CsRbV2N4 (F-43m) was studied in HSE, where its calculated smallest direct gap equals 1.320 eV.

Pb2SeTe (R-3m) (+3% biaxial strain in the (0001) plane, other dimensions held) was studied in CHGNet 0.3.0 (machine-learned potential), where its energy relative to the unstrained cell equals 12.72 meV/atom and its mean in-plane stress, positive in tension equals 1.949 GPa.

MgYIr4 (F-43m) was studied in r²SCAN, where its density equals 14.26 g/cm³, its mean distance to the nearest neighbour equals 2.774 Å, its lattice constant a equals 7.435 Å and its mean distance from the Ir site to its 6 nearest neighbours equals 2.629 Å.

γ''-NbNi3 (I4/mmm) (+1% [110] uniaxial strain) was studied in GGA-PBEsol, where its lowest optical phonon at the zone centre (negative if imaginary) equals 183.4 cm⁻¹.

Pt5Tl (Cmmm) was studied in GAM, where its volume equals 16.9 Å³/atom.

PNO (Cc) (+3% biaxial strain in the (001) plane, other dimensions held) was studied in GGA-PBEsol, where its energy relative to the unstrained cell equals 5.615 meV/atom and its mean in-plane stress, positive in tension equals 2.674 GPa.

Ba2Bi2O2Te3 (C2/m) was studied in GGA-PBEsol, where its volume equals 29.3 Å³/atom.

Within PET-OMat-S (machine-learned potential), Sc2SbTe (R-3m) (remark: without LO-TO splitting) is found to have a top optical phonon of 209 cm-1.